DFT results

With r²SCAN, we obtain for an In atom (neighbours O at 2.07, 2.09, 2.12, 2.17 and 2.28 Å; nearest metal Zn at 3.08 Å; 7.76 Å from the defect) at an O vacancy (charge +1; the missing O was bonded to 2 In, 1 Ga and 1 Zn; nearest metals Ga at 1.9 Å, Zn at 2.4 Å, In at 2.7 Å, In at 2.8 Å and Zn at 3.4 Å) in low-density amorphous InGaZnO4 (4.75 g/cm³) (remark: not checked against measurements; a learned potential made the glass; this method's Ga and In couplings were 30 to 70% too small in two measured radicals; the isotropic part lacks core polarization; this form is never the stable one in HSE06) a ¹¹⁵In Fermi contact hyperfine coupling of 71.8 MHz, a principal value of A(¹¹⁵In) with the smallest magnitude of 71.1 MHz, a middle eigenvalue of the In-115 hyperfine matrix (ordered by magnitude) of 71.2 MHz and a largest-magnitude principal value of the ¹¹⁵In hyperfine tensor of 73.1 MHz.